First-principles data

Within HSE06 hybrid DFT, Ge5Si2C [P3m1] (+0.75% uniaxial strain along [11-20]) is found to have a calculated band gap of 0.0 eV.
Within rev-vdW-DF2, HfSeH2 [R3m] (-1.5% biaxial strain in the (0001) plane) is found to have an energy relative to the unstrained cell of 5.368 meV/atom and a mean in-plane stress, positive in tension of -5.032 GPa.
RbK2NaBr4 [P2/m] (+1.5% biaxial strain in the (001) plane) was studied in HSE06 hybrid DFT, where its calculated smallest direct gap equals 5.248 eV.
Within GGA-PBEsol, Sn2HfSiO8 [C2/m] is found to have a long-wavelength refractive index (mean over directions) of 2.097.
Within HSE06 hybrid DFT, B3N2As [R32] (in the B3N2P lattice) is found to have a calculated smallest direct gap of 2.517 eV.
Ag2HgSiSe4 [Pmn21] (in the Ag2HgSiS4 lattice) was studied in GGA-PBEsol, where its calculated smallest direct gap equals 0.581 eV.
WMo2O8 [P-3m1] (-3% biaxial strain in the (0001) plane) was studied in BEEF-vdW, where its density of states within about 0.4 eV of the Fermi level equals 0.258 states/eV per atom.
Within HISS, CaMnF6 [R-3] is found to have a largest spin moment on one atom of 2.652 μB.
Within r2SCAN meta-GGA, TiSi2C3 [P3m1] (-3% uniaxial deformation along [0001]) is found to have a lattice constant a of 3.164 Å, a lattice constant c of 7.632 Å, a density of 3.514 g/cm³, a mean distance to the nearest neighbour of 1.887 Å, a shortest distance from C to its first shell of neighbours of 1.847 Å and a longest distance from C to its first shell of neighbours of 2.033 Å.
Within HISS, Sn3C [P63mc] is found to have a volume of 24 Å³ per atom.
Within N12, MgLaPt2P2 [P-3m1] (remark: without LO-TO splitting) is found to have a highest zone-center phonon of 318 cm⁻¹.
Within DFT-LDA, MoRu2Si [P4/mmm] is found to have a density of states within about 0.2 eV of the Fermi level of 0.588 states/eV per atom, a mean Fermi velocity of 5.283 10⁵ m/s, a shear modulus (Hill average) of 152.1 GPa, a Young's modulus (Hill average) of 392.2 GPa, an elastic constant C11 of 549.9 GPa and an elastic constant C12 of 143.9 GPa.
MgAl2SnO6 [R3] was studied in GGA-PBEsol, where its calculated band gap equals 3.3 eV.
Within HSE06 hybrid DFT, Ga3AlAs2Sb2 [Pmm2] (+0.8% biaxial strain parallel to (100)) is found to have a calculated band gap of 0.7 eV.
GaSnSb [P-3m1] (+1.5% uniaxial deformation along [1-100]) was studied in GGA-PBEsol, where its volume equals 31 Å³ per atom.
MgCd3SeS3 [Amm2] was studied in GGA-PBEsol, where its volume equals 25 Å³ per atom.
Na2CdCl4 [Cmmm] (in the Na2MgCl4 lattice) was studied in HSE06 hybrid DFT, where its calculated smallest direct gap equals 5.416 eV.
YRh3B2 [P6/mmm] was studied in GGA-PBEsol, where its formation energy equals -0.8 eV per atom.
Within optB88-vdW, ordered GaTe0.5Se0.5 [Pm] is found to have an energy of mixing from GaSe and GaTe in the R3m structure of 12.66 meV/atom.
Within DFT-LDA, Cd2SnSiN4 [I-4] is found to have a bulk modulus of 165 GPa.
RaS2 [C2/c] (-1.6% biaxial strain in the (001) plane) was studied in HISS, where its lowest optical phonon at the zone centre (negative if imaginary) equals 52.29 cm⁻¹.
Within r2SCAN meta-GGA, Nb4C3 [C2/m] (remark: doubtful: two programs disagree under PBEsol) is found to have a formation energy of -0.6 eV per atom.
Within r2SCAN meta-GGA, YTiB4 [Immm] is found to have a phonon-limited resistivity at 300 K of 12 μΩ cm.
manganese [R-3m] (-2% biaxial strain parallel to (0001)) was studied in HSE06 hybrid DFT, where its lowest optical phonon at the zone centre (negative if imaginary) equals 74.19 cm⁻¹.